First-principles data

When Cs2LaBiSe4 (space group P2/m) is calculated with PET-OMat-S (machine-learned potential), the enthalpy of formation is -1.29 eV/atom.